DFT results

When CaPd6Ag6 in Immm, orthorhombic is calculated with DFT (r2SCAN), the first-neighbor distance r(Pd–Pd) is 2.66 Å, the nearest-neighbour bond length d(Pd–Ag) is 2.70 Å, the first-neighbor distance r(Ag–Ag) is 2.75 Å and the nearest-neighbour bond length d(Ca–Ag) is 3.22 Å.
We ran DFT (r2SCAN) on La2MgNi4As3 in P-4m2, tetragonal and found that its average Bader volume of La is 20.8 Å³, its average Bader volume of Mg is 6.2 Å³, its average Bader volume of Ni is 15.5 Å³ and its average Bader volume of As is 20.7 Å³.